Simulation summary

r²SCAN gives Ca2PtIn (space group P4/mmm) a K0 of 49 GPa.

r²SCAN+rVV10 gives K2SrSnSe4 (space group I-42m) a distance between the nearest tin and selenium atoms of 2.56 Å, a distance between the nearest strontium and selenium atoms of 3.06 Å and a distance between the nearest potassium and selenium atoms of 3.26 Å.

r²SCAN shifted to the HSE06 gap gives KAu(N3)4 (space group C2/c) a refractive index n for 589 nm light polarised at 27° to the c axis of 1.58, a b-axis refractive index at 589 nm of 2.46 and an index of refraction at 29° to the a-axis for a wavelength of 589 nm of 2.60.

r²SCAN shifted to the HSE06 gap gives LaSF (space group P-6m2) a computed absorption onset relative to the band gap of 0.03 eV, a direct absorption edge (α = 10 μm⁻¹) of 3.94 eV, an α at 589 nm (direct transitions only) of 0.00 per μm and a theoretical maximum power conversion efficiency of a 0.5 μm thick solar cell from direct absorption of 10.3 %.